DFT results

[HSE06] In4Ga3As2Sb5 (P1), neutral In vacancy (site 2 of 4), 28-atom cell, from the pure elements (remark: doubtful: it includes the strain energy of another functional's geometry): defect formation energy = 0.48 eV
[r2SCAN] Ba2SiS4 (#11), neutral Ba vacancy defect (11-fold site), 28-atom host supercell, chemical potentials taken from the elemental phases: defect formation energy = 8.18 eV
[OFR2] HfTa2Nb2C5 (#166), neutral Hf vacancy defect, 40-atom host supercell, chemical potentials taken from the elemental phases (remark: doubtful: it includes the strain energy of another functional's geometry): defect formation energy = 6.64 eV
[r2SCAN+rVV10] Co2NiCuAl4 (#38), neutral Al vacancy defect (site 2 of 2), 32-atom host supercell, chemical potentials taken from the elemental phases (remark: doubtful: it includes the strain energy of another functional's geometry): defect formation energy = 2.95 eV
[PBEsol] W2SnS4Se2, neutral antisite Sn on the Se sublattice (8-fold site) in a sheet, 27-atom host supercell, chemical potentials taken from the elemental phases: defect formation energy = 1.91 eV
[PBEsol] MgLa2Sn9 (#123), neutral La vacancy defect, 24-atom host supercell, chemical potentials taken from the elemental phases: defect formation energy = 2.86 eV
[PET-MAD-S 1.6 (machine-learned potential)] Zr2VAl3 (#166), neutral antisite vanadium on the Al sublattice, 24-atom host supercell, chemical potentials taken from the elemental phases: defect formation energy = 1.00 eV
[r2SCAN] La3Rh2Pt7 (#12), neutral Pt vacancy defect (7-fold site), 36-atom host supercell, chemical potentials taken from the elemental phases: defect formation energy = 2.35 eV
[r2SCAN] Hf3Ti2W3C4 (P3m1), neutral Ti-on-W antisite (site 1 of 3), 48-atom cell, from the pure elements: defect formation energy = -2.35 eV
[r2SCAN-L] TiRh6Al5 (#65), neutral Rh vacancy defect (next to 7 Al and 1 Ti), 36-atom host supercell, chemical potentials taken from the elemental phases (remark: doubtful: it includes the strain energy of another functional's geometry): defect formation energy = 1.69 eV
[r2SCAN] NaLiSn2Br6 (R3), neutral Li-on-Sn antisite (site 1 of 2), 30-atom cell, from the pure elements (remark: doubtful: it includes the strain energy of another functional's geometry): defect formation energy = -1.18 eV
[MACE-MPA-0 (machine-learned potential)] LaIrGe (#194), neutral interstitial H, 24-atom host supercell, chemical potentials taken from the elemental phases: defect formation energy = -0.50 eV
[r2SCAN] BaLaAuTe3 (#63), neutral antisite Te on the Au sublattice, 36-atom host supercell, chemical potentials taken from the elemental phases: defect formation energy = 1.58 eV
[r2SCAN+D3(BJ)] Hf3Sn2S2Se8 (#164), neutral S vacancy defect, 45-atom host supercell, chemical potentials taken from the elemental phases: defect formation energy = 1.74 eV
[HSE06] SnSiO3 (#148), neutral interstitial Li, 30-atom host supercell, chemical potentials taken from the elemental phases (remark: doubtful: it includes the strain energy of another functional's geometry): defect formation energy = 0.71 eV
[SCAN+rVV10] BaCaIrGa (#160), neutral antisite Ga on the Ir sublattice, 28-atom host supercell, chemical potentials taken from the elemental phases (remark: doubtful: it includes the strain energy of another functional's geometry): defect formation energy = 0.36 eV